DFT results

A substitutional As impurity at the Se site (AsSe) in triclinic Ge6SSeTe4 (space group P1) (1 out of 4) was studied in GGA-PBEsol, where its lattice constant a equals 4.040 Å, its lattice constant b equals 7.033 Å, its lattice constant c equals 11.02 Å, its mean distance from the doped site to its 6 nearest neighbours equals 2.725 Å and its change in volume per atom equals -0.950 %.